{"formula": "amorphous SiO2 with one OH group to six Si, containing one interstitial In atom", "case": "charge 0, mean over cells' lowest sites", "xc": "DD-PBE0 on r2SCAN geometries", "remark": "not checked against measurements; the glass is a bond-switching model", "formation energy with μ_In set to the energy of an isolated In atom [eV]": -0.07}
{"formula": "tungsten semicarbide", "sg": "#162", "case": "Ti at the W position, rich limits set by the pure elements or spontaneous vacancies, ignoring other compounds", "xc": "optB86b-vdW on r2SCAN geometries", "remark": "not checked against measurements", "solution energy of Ti under W-rich conditions, relative to bulk Ti [eV]": -1.89, "solution energy of Ti under C-rich conditions, relative to bulk Ti [eV]": -1.97}